First-principles data

1. reaction Si2H6* → SiH3SiH2* + H* on Ni-terminated δ-Ni2Si(100) (axes b < a < c) precovered with 2.9 CH2CHCH2 per nm², 1.05 nm² cell: optB88-vdW//rev-vdW-DF2 (remark: the same calculation in rev-vdW-DF2 missed its lab check on clean surfaces' barriers; the layer rearranges into a higher form than its reference, and a lower one may exist) ETS relative to the gas-phase reactant -1.50 eV, change in transition-state energy from the clean surface, with both energies relative to the gas 1.17 eV
2. zircon-type ZrSiO4, (N_O–V_O) defect complex, charge 0, spin 1/2, about Cs symmetry, nucleus: Zr with 7 O at 2.06 to 2.24 Å, 3.76 Å from the atom with the most spin: DD-PBE0 on HSE06 geometries (remark: this charge is never the stable one) CQ(⁹¹Zr) -51.1 MHz, spin density integrated over the atom's Voronoi cell 0.118 electrons
3. Rh(100): SiH3OC(CF3)(CHC(CF3)(O))* -> SiH2OC(CF3)(CHC(CF3)(O))* + H*: optB88-vdW//rev-vdW-DF2 (remark: not checked against measurements) ΔrE for separately adsorbed species -1.00 eV
4. amorphous ternary oxide containing indium and gallium in a mole ratio of 1 to 2, O atom (bonded to 2 In and 2 Ga; 2.71 Å from the defect) at interstitial H (charge +1; as a hydroxyl; nearest metals Ga at 2.4 Å, Ga at 2.4 Å, Ga at 3.0 Å, Ga at 3.1 Å and In at 3.4 Å): r2SCAN (remark: not checked against measurements; a learned potential made the glass; without the cell's charged background, about 0.2 eV higher per unit of positive charge; with the core hole its sign may differ) initial-state oxygen 1s core-electron binding energy minus its mean value in the film without defects 0.24 eV, initial-state O 1s core-level binding energy shift relative to the same atom in the defect-free structure 0.20 eV
5. clean wz-ZnO(10-10) surface, surface Zn atom (bonded to 3 O, and to Br of the adsorbate; level with the adsorbate-free surface's top heavy atom; Zn-O 1.89 to 1.99 Å, Zn-adsorbate Br 2.59 Å) beside reacted HBr (split into Br (on Zn) and H (on O)), coverage 0.75 per nm²: HSE06 ΔSCF on r²SCAN+rVV10 geometries (remark: its lab check passed, but had no case like this; its calibration, in a metal, may not carry over; other products may be lower) Zn 2p3/2 binding energy (referenced to the vacuum level of the adsorbate-free surface, calibrated to one measured line) 1026.50 eV
6. oxidation of the Si–H bond in the silicon cluster model SiH(SiH3)2–H by aqueous H2O2, 2 further explicit waters, etchant at 1 mol/L, multistep oxidation: ωB97M-V/C-PCM//B3LYP-D4 (remark: this method missed its lab check) G(reactant complex) − G(separated reactants) at 25 °C 36.6 kJ/mol, Gibbs energy of activation Δ‡G for TS1 measured from the isolated reactants (formation of the Si-O bond, 25 °C) 127.0 kJ/mol, relative Gibbs energy of the intermediate adduct (25 °C, separated reactants taken as zero) 122.7 kJ/mol, Gibbs free energy of TS2 (H–O bond formation, Si–H and O–O bond cleavage) relative to the separated reactants at 25 °C 145.2 kJ/mol, Gibbs free energy change from the separated reactants to the product complex at 25 °C -388.4 kJ/mol
7. bare p(2×2)-reconstructed Si0.5Ge0.5(100) surface with buckled dimers, one impact of a neutral 15 eV Ar atom, incident along the normal, on a line that passes 0.80 Å from Ge at the top and 1.81 Å from Ge 1.5 Å below the top, slab at 0 K: r²SCAN molecular dynamics (remark: not checked against measurements; one trajectory, not a mean) number of bonds of the slab remaining broken among retained atoms, after relaxation 0.00
8. clean TiN(100) surface, ordered monolayer of the carboxylic acid C12H25NO2 (R-COOH → RCOO* + ½ H2, R = 11-aminoundecyl), 3.74 molecules per nm², 1 per cell: rev-vdW-DF2 tail gauche bond count 0 per cell, average number of bonds formed with the substrate 2 per molecule, average O–Ti bond length (molecule–surface) 2.08 Å
9. Cu3Al (space group Pmmn), isolated 1.16 nm thick (010) slab, with the a axis shorter than b, 9 atomic layers, both faces Al/Cu-terminated: RPBE on rescaled r²SCAN geometries (remark: not checked against measurements) energy ΔE above the bulk crystal at T = 0 K with Al metal as the reservoir for atoms in excess of stoichiometry 0.151 eV per atom, surface energy per nominal area at 0 K (excess atoms referenced to Al metal) 1.11 J/m2
10. CuAu-ordered GaAlAs2 (space group P-4m2), Pd_Al center, an ordered alloy: HSE06 emission linewidth at room temperature for electron capture by the 0 charge state 0.26 eV
11. amorphous SiO2 film on a monolayer of MoS2, Mo atom (bonded to 1 F at 2.19 Å and 5 S at 2.37 to 2.38 Å; bonded to the added F; 3.0 Å into the monolayer MoS2 from the other interface) at an S vacancy with added 2 F (charge +2; 1.2 Å into the monolayer MoS2 from the interface) in a stack: PBEsol ΔSCF on HSE06+D3(BJ) geometries (remark: atoms' shifts narrowly missed their lab check; one small model of the interface; a final state kept from drawing electrons into an empty level) Mo 3d BE shift vs. the same atom without the defect 1.15 eV, initial-state contribution to the Mo 3d core-level shift relative to the same atom without the defect 1.25 eV, final-state component of the Mo 3d CLS vs. the same atom in the defect-free cell -0.10 eV
12. splitting of the Ge-Ge bond by aqueous F⁻ in the Ge(GeH3)(OH)2-GeH3 cluster representing germanium, 6 further explicit waters, etchant at 1 mol/L, associative path: ωB97M-V/SMD//B3LYP-D4 (remark: this method missed its lab check) electronic energy of the post-reactive complex measured from the reactants at infinite separation -19.8 kJ/mol
13. gaseous Zn(dmp)2, name: bis(3-dimethylaminopropyl)zinc: binary-encounter-Bethe (BEB) theory on G0W0 levels//ωB97X-D3(BJ) (remark: not checked against measurements) total cross section for ionization by electron impact at 8 eV 0.0946 Å², total cross section for ionization by electron impact at 10 eV 0.970 Å², total cross section for ionization by electron impact at 12 eV 2.33 Å², total cross section for ionization by electron impact at 15 eV 6.03 Å², total cross section for ionization by electron impact at 20 eV 13.6 Å², total cross section for ionization by electron impact at 30 eV 25.0 Å²
14. Ir(111)-(2×2)-O (θ = 1/4, fcc sites), surface Ir atom (bonded to O and 9 Ir, and to Sn of the adsorbate; 1.2 Å below the adsorbate-free surface's top heavy atom; one of 3 alike) beside reacted SnCl4 (split into ClSn (on Ir) and 3 × Cl (on Ir)), coverage 0.98 per nm²: r²SCAN+rVV10 (remark: other products may be lower) d(Ir–O) 2.07 Å, smallest bonded Ir–Ir distance 2.68 Å, longest Ir–Ir bond length 2.81 Å, Ir–Sn(ads) bond length 2.72 Å
15. monoclinic ZrO2, (Ga_Zr–Ga_Zr) defect complex, charge 0: r2SCAN (remark: such values missed their lab check) initial-state O 1s core-level shift ΔEB with respect to the perfect crystal for the atom at 5.0 Å from the defect centre 0.34 eV, initial-state O 1s core-level shift ΔEB with respect to the perfect crystal for the atom at 5.2 Å from the defect centre 0.07 eV
16. AuAl2 (space group Fm-3m), V_Au–Br complex, Br next to 8 Al, including the vacancy's formation, Br taken from HBr with release of H2, removed Au referred to the pure element: r²SCAN+rVV10 on rescaled r²SCAN geometries (remark: not checked against measurements) energy of solution ΔE_sol (ZPE not included) 3.16 eV, ZPE-corrected solution energy (ZPE from r2SCAN) 3.15 eV